{"compound": "monoclinic HfO2", "space_group": "P21/c", "system": "Ca on Hf's site next to W on Hf's site, charge -2, spin 1, about C1 symmetry, nucleus: Ca with 7 O at 2.20 to 2.42 Å, part of the defect, 3.29 Å from the atom with the most spin", "method": "HSE06", "remark": "the isotropic part lacks core polarization", "isotropic ⁴³Ca hyperfine coupling a [MHz]": -0.76, "anisotropic ⁴³Ca hyperfine constant b (A∥ = a + 2b) [MHz]": -0.16}
{"compound": "4H-SiC", "space_group": "P63mc", "system": "Ca on Si's site, 4H polytype, charge +1, spin 3/2, on the quasi-cubic site of Si, about Cs symmetry, nucleus: Ca with 5 C at 2.24 to 2.98 Å, part of the defect, 2.25 Å from the atom with the most spin", "method": "PBEsol on HSE06 geometries", "remark": "a state with opposed spins is lower; the ground state is unsure; the isotropic part lacks core polarization", "isotropic ⁴³Ca hyperfine coupling a [MHz]": 1.96, "anisotropic ⁴³Ca hyperfine constant b (A∥ = a + 2b) [MHz]": 0.58}